Formula  Symmetry  System  Method  Remark  Result
Li substituted at the Ta position in non-crystalline Ta4N5  -  mean of the per-site values  PBEsol on r2SCAN geometries  not checked against measurements; a learned potential made the glass; only 1 site gave a value; sites were chosen for an easy hop of the host's atom  jump barrier into an adjacent tantalum vacancy 0.34 eV; activation energy offset from tantalum self-diffusion by vacancy hopping (migration energy difference minus vacancy binding energy) -0.30 eV
gold cluster (n = 5) on a bare monoclinic-phase HfO2(-111) substrate  -  most favorable adsorption geometry found, cluster unreacted with the surface  rev-vdW-DF2  the same calculation in r2SCAN+rVV10 missed its lab check; rests on an intact structure that is metastable against reacting with the surface  energy per atom to break the cluster up completely into isolated adatoms on the surface 1.14 eV; adatom detachment energy (one atom, final state an isolated adatom) 0.91 eV; formation energy per atom relative to the bulk metal 1.09 eV; Eb = (E_slab + n E_atom − E_cluster/slab)/n 2.28 eV; fragmentation energy into adsorbed clusters of 3 and 2 atoms 0.76 eV
second transition state in the aqueous cleavage of the Si-N bond of Si(NH2)3-NH2 (a cluster model of silicon nitride) by water (helped by ethylenediamine)  -  3 further explicit waters, etchant at 1 mol/L, associative path; at this point: H transfer  ωB97M-V/SMD//B3LYP-D4  -  Si–N(leaving group) Wiberg bond index 0.52; IAO-derived charge of the silicon center 1.70 e; IAO partial charge of the leaving nitrogen atom -0.90 e
a free-standing (011) film of 8 cation layers cut from antipolar orthorhombic (Pbca) ZrO2  -  indexed on a 10.1 × 5.3 × 5.1 Å cell, with 6 H2O taken up on each face per 74 Å² cell  r2SCAN+rVV10  this method missed its lab check  E_surf (mean of both faces, relative to the crystal and free H2O at 0 K) -0.10 J m-2; ΔE per adsorbed H2O with respect to the clean film (negative when adsorption is favored) -1.574 eV
Mo3Si  Pm-3n  antisite disorder, long-range order parameter 0.50, where 1 is ordered and 0 random  DFT-PBEsol  -  r.m.s. atomic displacement √⟨u²⟩ relative to the lattice sites 0.11 Å; largest principal strain against the perfect crystal at equal volume (in any cell, uncertain by up to 2 points) 0.5 %
elementary step TaBr5* + SiCl3* → TaBr4* + SiBrCl3* on Si-terminated TaSi2(10-12)  -  -  optB88-vdW//rev-vdW-DF2  the same calculation in rev-vdW-DF2 missed its lab check; the surface itself rearranges; the barrier may be far too high, as the path may not begin at the reactant's lowest pose; only an estimate, as no saddle converged  energy barrier measured from the isolated adsorbed reactants 0.95 eV
cubic rocksalt (B1) AlN doped with germanium on 18.8% of the cation sites, charge-balanced by vacancies on 6.25% of the cation sites  -  zero stress, one Al36Ge9N48 special quasirandom structure (SQS)  DFT-r2SCAN  the same calculation in HSE06 missed its lab check  calculated band-gap energy (counting any defect levels) 3.03 eV
Si dangling bond (three O back bonds) near the SiO2/Si(001) interface (model 2)  -  2.6 Å into the amorphous SiO2 from interface 1, total charge 0, reaction: Si-H + H2O → Si-OH + H2  r2SCAN+rVV10 + transition-state theory with a kT/h prefactor  one path at one site in one model; not checked against measurements  log10(kf/s⁻¹) with zero-point energy correction at 125 °C -7.8; log10(kf/s⁻¹) with zero-point energy correction at 400 °C 0.9